Computed values

Crystal & Case & Method & Total carbon spin population [electrons] & Total manganese spin population [electrons] & Total silicon spin population [electrons] \\
\hline
3C-carborundum & manganese substitutional on silicon (MnSi), 3C polytype, charge -1, spin 2, about Cs symmetry & HSE06 & -0.07 & 3.82 & 0.25 \\